Task: estimate the HSE06 result for AlAs$_4$Cu in Pc, No. 7.
Answer: calculated band-gap energy 1.15 eV

Q: What does r2SCAN+rVV10 give for a (0001)-oriented surface of HfO$_3$Sn in R$\bar{3}$, No. 148?
A: The surface energy σ is 0.13 J m-2.